Calculated properties

| Compound | Space group | System | Method | Result |
|---|---|---|---|---|
| polar orthorhombic ZrO2 | - | interstitial Na (Na_i) | the study of a defect (r²SCAN, against HSE06's band edges, with one trapped carrier's self-interaction removed) | defect's formation energy in mid-gap, under the growth that favours it 1.91 eV; interstitial's formation energy in mid-gap, from its element 1.76 eV |
| Rh2AlGe2 | P-3m1, no. 164 | - | DFT-r2SCAN | volume 15.6 Å³/atom |